Calculated properties

- SnC (R3m), neutral Cu interstitial, 32-atom cell, C-rich: BLYP (remark: doubtful: it includes the strain energy of another functional's geometry) E_form 3.33 eV
- monoclinic HfO2 (P21/c), neutral O vacancy (3-fold site), 24-atom cell, Hf-rich: r2SCAN+D3(BJ) (remark: doubtful: it includes the strain energy of another functional's geometry) E_form 1.20 eV
- SrSnP (P4/nmm), neutral Sr vacancy, 24-atom cell, from the pure elements: GGA-PBEsol E_form 4.38 eV
- rhombohedral ZnCdSSe (R3m, rhombohedral), neutral cadmium vacancy defect, 28-atom cell, from the pure elements: GGA-PBEsol E_form 3.63 eV
- monoclinic HgAgAsS3 (Cc, monoclinic), neutral silver vacancy defect, 36-atom cell, from the pure elements: GGA-PBE (remark: doubtful: it includes the strain energy of another functional's geometry) E_form 0.95 eV
- AlTi2C MAX phase (P63/mmc, hexagonal), neutral aluminum-on-carbon antisite, 32-atom cell, from the pure elements: SevenNet-l3i5 (machine-learned potential) E_form 4.93 eV
- 2H-NbSe2, neutral interstitial oxygen atom, 24-atom cell, Nb-rich: r2SCAN+D3(BJ) E_form -1.29 eV
- Ga3PAsSb (P3m1), neutral Cu interstitial, 24-atom cell, from the pure elements: PBE+D3(BJ) (remark: doubtful: it includes the strain energy of another functional's geometry) E_form 2.12 eV
- trigonal Si3CGe2 (P3m1, trigonal), neutral carbon vacancy defect (4-fold site), 36-atom cell, from the pure elements: rev-vdW-DF2 (remark: doubtful: it includes the strain energy of another functional's geometry) E_form -2.15 eV
- tetragonal Zr4CuLiS8 (I-4m2, tetragonal), neutral sulfur vacancy defect (next to 1 Cu and 3 Zr), 28-atom cell, from the pure elements: PET-MAD-S 1.6 (machine-learned potential) E_form 4.60 eV
- cubic Al3ScN4 (Pm-3m, cubic), neutral nitrogen vacancy defect (next to 6 Al), 32-atom cell, from the pure elements: r2SCAN+D3(BJ)-ATM E_form 6.30 eV
- orthorhombic Ta2ZrC3 (Pmmm, orthorhombic), neutral carbon self-interstitial, 24-atom cell, from the pure elements: PET-OMAD-S (machine-learned potential) E_form 4.35 eV
- hexagonal MoWSe4 (P-6m2, hexagonal), neutral tungsten-on-molybdenum antisite, 24-atom cell, from the pure elements: GGA-PBE (remark: doubtful: it includes the strain energy of another functional's geometry) E_form 0.35 eV
- TiHfTe4, neutral tellurium vacancy defect (next to 2 Hf and 1 Ti) in a sheet, 36-atom cell, from the pure elements: GGA-PBEsol E_form 2.15 eV
- CuAu-I ordered GaInAs2 (P-4m2, tetragonal), neutral gallium self-interstitial, 32-atom cell, from the pure elements: PBE+D3 (remark: doubtful: it includes the strain energy of another functional's geometry) E_form 2.37 eV
- fluorite-type Al2Pt (Fm-3m, cubic), neutral platinum vacancy defect, 24-atom cell, Al-rich: PET-OMat-S (machine-learned potential) E_form 1.03 eV
- trigonal SnZrS3Se (P3m1, trigonal), neutral sulfur vacancy defect (site 2 of 3), 24-atom cell, from the pure elements: PET-OMat-S+D3(BJ) (machine-learned potential) E_form 3.81 eV
- hexagonal MoWTe4 (P-6m2, hexagonal), neutral tellurium-on-molybdenum antisite, 24-atom cell, from the pure elements: rev-vdW-DF2 E_form 3.21 eV
- LiCl (Immm), neutral Xe interstitial, under -2% of biaxial strain in the (110) plane, 32-atom cell, Li-rich: r²SCAN (remark: doubtful: it includes the strain energy of another functional's geometry) E_form 6.63 eV
- monoclinic SiGe5N8 (Pm, monoclinic), neutral germanium vacancy defect (site 4 of 5), 28-atom cell, from the pure elements: GGA-PBE (remark: doubtful: it includes the strain energy of another functional's geometry) E_form 8.68 eV
- R8 Ge (R-3, rhombohedral), neutral monovacancy (site 2 of 2), 32-atom cell, from the pure elements: r²SCAN (remark: doubtful: it includes the strain energy of another functional's geometry) E_form 1.78 eV
- MgO (R-3m), neutral O interstitial, under -2.4% of biaxial strain in the (111) plane, 32-atom cell, Mg-rich: DFT-LDA (remark: doubtful: it includes the strain energy of another functional's geometry) E_form 8.03 eV
- cubic Zn2RuLi (Fm-3m, cubic), neutral ruthenium-on-lithium antisite, 32-atom cell, from the pure elements: r2SCAN+SOC E_form 0.73 eV
- trigonal AlIn2SbAs2 (P3m1, trigonal), neutral aluminum-on-antimony antisite, 24-atom cell, from the pure elements: DFT-LDA (remark: doubtful: it includes the strain energy of another functional's geometry) E_form 1.11 eV